HSE06 hybrid DFT run on diamond cubic Si, F-Sn pair (Fᵢ–Sn_Si), charge 0, spin 1/2, about Cs symmetry, nucleus: Si with 4 Si at 2.33 to 2.37 Å, 3.22 Å from the atom with the most spin, mean of 2 alike (remark: this charge is never the stable one; probably depends on the cell's size; the isotropic part lacks core polarization) finished: isotropic ²⁹Si hyperfine coupling a = -29.2 MHz, axial ²⁹Si hyperfine coupling b (A∥ = a + 2b) = 0.54 MHz